Calculated properties

crystal	space group	case	functional	remark	result
near-interfacial O_i defect in an a-Al2O3/a-InGaZnO4 stack	-	0.9 Å into the amorphous Al2O3 from interface 2, bonded to 2 O at charge +2, bonded to 3 Al at charge -2, Fermi level at the VBM of amorphous InGaZnO4, against O2 molecules	r2SCAN	one site in one model; not converged with the cell's size; not checked against measurements	formation energy of the defect with charge q = 0 0.96 eV
Ni2Si	No. 62	P on Si's site near Si on Ni's site, replacing one 4c Ni atom whose nearest neighbor is Si at 2.29 Å	r2SCAN	another form has nearly the same energy	distance of the P defect from the nearest ideal Si lattice position 0.17 Å
(V_N + H) near the interface of polar-oriented GaN with overlying Si3N4	-	1.5 Å into the amorphous Si3N4 from interface 1, the Ga face, (0001), of GaN against Si3N4	r2SCAN	one site in one model; the defect moves or rebonds away from this site; the passivant doesn't stay bonded at the defect; not checked against measurements	binding energy of H referenced to interstitial H (1.8 Å into the amorphous Si3N4), Fermi energy at the VBM of GaN, positive = bound -1.28 eV; H binding energy, E_F at the center of the GaN band gap, reference interstitial H 1.8 Å into amorphous Si3N4, positive when bound -0.82 eV; H binding energy (positive if bound) relative to interstitial H 1.8 Å into amorphous Si3N4, Fermi level at the CBM of GaN 0.16 eV
amorphous mixed oxide of indium, gallium and zinc in the atomic proportions 2:1:3	-	Zn atom (neighbours O at 1.93, 2.03, 2.09 and 2.09 Å; H at 1.74 Å; nearest metal Zn at 3.04 Å; 1.74 Å from the defect) at interstitial H (charge -1; as H on metal; nearest metals Zn at 1.7 Å, In at 1.8 Å, Zn at 2.7 Å, Zn at 2.8 Å and Zn at 3.0 Å)	LAK on r2SCAN geometries	such values missed their lab check; a learned potential made the glass; usually not the lowest form at this charge; includes a lasting rearrangement of the glass	⁶⁷Zn NQCC (C_Q) -8.4 MHz; η (EFG) 0.58
non-crystalline Ga-Zn oxide of metal composition Ga:Zn = 1:1	-	Ga atom (bonded to 4 O; 3.39 Å from the defect) at interstitial H (charge -1; as H on metal; nearest metals Zn at 1.6 Å, Zn at 1.8 Å, Ga at 2.8 Å, Zn at 2.9 Å and Zn at 2.9 Å)	r2SCAN	not checked against measurements; a learned potential made the glass; usually not the lowest form at this charge; without the cell's charged background, about 0.2 eV higher per unit of positive charge; with the core hole its sign may differ	initial-state Ga 1s core-level binding energy shift relative to the Ga average in the defect-free film -0.24 eV; initial-state Ga 1s core-level binding energy shift relative to the same atom in the defect-free structure -0.07 eV
freestanding (110)-oriented rutile GeO2 (P42/mnm) film 6 cation layers thick	-	2×1 cell, bare, doped with 2 N for O and 1 O vacancy per 36 Å² cell, dopants in the outermost cation layer	r2SCAN+rVV10	not checked against measurements	energy of solution of nitrogen from NH3, releasing H2O 1.685 eV per N; doping-induced shift of the dopant-side vacuum level relative to the far-side vacuum level -0.32 eV
reaction Co(acac)3* → Co(CH3C(O)CHC(CH2)O)(acac)2* + H* on Si-terminated CoSi2(111) precovered with 6.1 Co per nm²	-	1.49 nm² cell, acac: acetylacetonate	RPBE//rev-vdW-DF2	the barrier may be too high, as the path starts above the reactants' lowest state; the reactant is unbound in this method, so this means little	reaction barrier measured from the adsorbed reactant 0.50 eV
gaseous Cu(nacnac)(NH3)	-	name: ammine(N,N'-dimethyl-2,4-pentanediiminato)copper	G0W0@ωB97X-D3(BJ)//ωB97X-D3(BJ)	not checked against measurements	ionization energy of occupied level 13, counted from the highest, degenerate levels grouped 13.3 eV; ionization energy of occupied level 14, counted from the highest, degenerate levels grouped 13.4 eV; ionization energy of occupied level 15, counted from the highest, degenerate levels grouped 13.8 eV; ionization energy of occupied level 16, counted from the highest, degenerate levels grouped 14.0 eV; ionization energy of occupied level 17, counted from the highest, degenerate levels grouped 14.7 eV; ionization energy of occupied level 18, counted from the highest, degenerate levels grouped 15.0 eV
bare AlAs (110) surface	-	reaction As(CH3)3(g) → As(CH3)2* + CH3* (dissociative adsorption; As(CH3)2 goes to the As atom and CH3 to the Al atom) at two bonded surface atoms (bare Al and bare As), 1.36 nm² cell	r2SCAN+rVV10	its k-points omit Γ, so the gap may be too wide	slab HOMO energy vs. vacuum before reaction -5.82 eV; vacuum-aligned lowest empty level of the slab before the surface reaction -3.97 eV
Pt(001)/P4mm-BaTiO3(001)/Pt(001) junction in short circuit	-	17 cation planes thick, ending in BaO, fcc Pt strained to fit the film, abrupt single-domain model, with La in place of all the outermost cations at its top interface, polarized away from the top interface, reached by spontaneous reversal from the opposite polarity	TASK on r2SCAN+rVV10 geometries	not checked against measurements	out-of-plane E-field in the film (negative if depolarizing) 0.5 MV/cm
corundum (Al2O3)	-	substitutional magnesium on the aluminum site paired with substitutional zinc on the aluminum site (MgAl–ZnAl), charge 0, spin 1, about C1 symmetry, nucleus: O with 2 Al at 1.84 to 1.94 Å, 1 Zn at 1.93 Å and 1 Mg at 2.06 Å, 2.92 Å from the atom with the most spin	r2SCAN on HSE06 geometries	-	¹⁷O NQCC -6.82 MHz; N↑ − N↓ in the atom's Voronoi cell 0.284 electrons
Mo	No. 229	pair of substitutional aluminum (replacing molybdenum) and interstitial hydrogen atoms, 108-site supercell, 3.62 Å apart, sharing 1 host neighbour, H beside 4 Mo	r2SCAN	-	excess relaxation volume of the pair over the two separated defects combined 0.0 Å3; max. displacement of a matrix atom 0.09 Å; net Bader charge of aluminum 1.05 e; d_min(Al-Mo) 2.75 Å; off-centre shift of aluminum relative to its lattice site 0.01 Å; net Bader charge of hydrogen -0.52 e
InGaZnO4	P2/m	Hf on In's site next to W on In's site, with its cations ordered, on the In site with 6 O neighbours at a mean 2.19 Å and the In site with 6 O neighbours at a mean 2.19 Å, net spin 1 μB at charge +3 and 2 μB at charge +2, in a metastable form at charge +2	HISS	the pair isn't bound at some charges; such values missed their lab check	vertical excitation energy from the defect level to the CBM, initial charge state +2 2.20 eV; vertical optical emission energy, defect to valence band, charge +2 before capture 1.84 eV
the gas-phase reaction [AlMe2(OAc)]2 → 2 AlMe2(OAc)	-	-	a collision-limit estimate on ωB97M(2)//PBE0-D3(BJ)	not checked against measurements	upper limit of log10 k∞ (k∞ in s⁻¹) at 200 °C 6.1; upper limit of log10 k∞ (k∞ in s⁻¹) at 300 °C 8.3; upper limit of log10 k∞ (k∞ in s⁻¹) at 400 °C 9.8
hydrogen interstitial (H_i) in a-In-Ga-Zn-O with In:Ga:Zn = 2:2:1	-	168-atom sample no. 5	HSE06 (relaxed in HSE06) + transition-state theory with r2SCAN prefactors	a learned potential made the glass; the activation energy is too high, to judge by measurements	log10 D_0 (cm²/s), q = +1, 100–400 °C -0.7
solid Cu4(C6H14PSe2)4 (C6H14PSe2 has SMILES CC(C)P(=[Se])([Se-])C(C)C)	-	molecular crystal, space group P21/c, 4 formula units per primitive cell	rev-vdW-DF2	-	mean r(Cu–Se) 2.417 Å; mean Cu–Cu distance across the bridging ligands 2.682 Å; shortest H···H contact between neighboring molecules 2.11 Å; shortest Se···H contact between neighbouring molecules 2.81 Å; shortest C···H contact between neighbouring molecules 2.80 Å; shortest Cu···C contact between neighbouring molecules 4.04 Å
otherwise H-terminated Si(001)-2×1	-	band of the wag of NH2 bonded to Ge (mixed with the Ge-N stretch of NH2 bonded to Ge; one mode per cell) at the reacting site after the step NH3(g) → NH2* + H* (at the two atoms of one dimer (bare Ge and bare Ge)), 2.4 nm² cell	r2SCAN+rVV10	not checked against measurements; the product may have lower forms	infrared band strength per cell for out-of-plane polarisation 62 km/mol
aqueous hydrolysis by water of the Hf-O bond in the hafnium silicate cluster model HfF3-OSi(OH)3	-	3 further explicit waters, in pure water, hydrolysis	r2SCAN-D4/SMD//B3LYP-D4	this method missed its lab check; includes the metal's uptake of water; the metal may hold too few waters; forms with a further bridge, which can be much lower, were left out	Gibbs energy of activation Δ‡G from separated reactants (hafnium–oxygen bond cleavage, T = 25 °C) -33.9 kJ/mol
TaN	No. 189	V_N–P complex, P next to 5 Ta and 2 N	r2SCAN+rVV10 on rescaled r2SCAN geometries	not checked against measurements; the small cell strains the interstitial, raising its energy	E_b of interstitial P to the vacancy (no ZPE, E_b > 0 for attraction) 4.19 eV; zero-point-corrected vacancy binding energy E_bind of interstitial P (ZPE from r2SCAN, positive when binding is favorable) 4.19 eV
H2 interstitial in amorphous In2O3	-	mean over sites beside voids	DD-PBE0	a learned potential made the glass; not checked against measurements	lowest barrier for an elementary H2 migration step at charge 0 0.69 eV
m-ZrO2	-	substitutional chlorine on the oxygen site paired with substitutional magnesium on the zirconium site (ClO–MgZr), charge -2, spin 1/2, on the O site with 3 Zr at a mean 2.09 Å, about C1 symmetry, nucleus: Cl with 1 Mg at 2.35 Å and 2 Zr at 2.48 to 2.53 Å, part of the defect, 2.48 Å from the atom with the most spin	r2SCAN on HSE06 geometries	-	³⁵Cl quadrupole coupling constant 9.00 MHz; N↑ − N↓ in the atom's Voronoi cell 0.010 electrons
amorphous In-Ga-Zn oxide (In:Ga:Zn = 1:2:1)	-	O atom (bonded to 2 Ga and 1 Zn; to 1 In, 2 Ga and 1 Zn without the defect; 2.68 Å from the defect) at an O vacancy (charge +2; the missing O was bonded to 1 In and 2 Ga; nearest metals Ga at 2.1 Å, Ga at 2.3 Å, In at 3.2 Å, In at 3.4 Å and Ga at 3.5 Å)	HSE06 on r2SCAN geometries	such values missed their lab check; a learned potential made the glass; the structure isn't a minimum in HSE06; includes a lasting rearrangement of the glass	oxygen-17 quadrupolar coupling C_Q 5.55 MHz
reaction Rh(EtCp)(chd)* → Rh(cyclo[CH2CHCHCHCHCH])(EtCp)* + H* on Rh(211) precovered with 1.1 (EtCp) per nm²	-	1.78 nm² cell, chd: 1,3-cyclohexadiene	optB88-vdW//rev-vdW-DF2	the same calculation in rev-vdW-DF2 missed its lab check on clean surfaces' barriers; an adsorbate's ring lies on the surface, and has nearly left its metal	reaction barrier measured from the adsorbed reactant 0.66 eV
decomposition of chemisorbed or physisorbed CH3CH to surface-bound CH3C and H on Si/Ti-terminated Ti5Si3(0001)	-	-	optB88-vdW//rev-vdW-DF2	not checked against measurements; the program warned about an electronic state	energy change of the surface reaction, each species adsorbed on its own -1.06 eV